Calculated properties

Cd3CoSe2S2 (Amm2)
functional: RPBE
remark: doubtful: it includes the strain energy of another functional's geometry
energy relative to the composition-weighted average of Cd3CoS4 and Cd3CoSe4 in their Amm2 forms: 5.233 meV per atom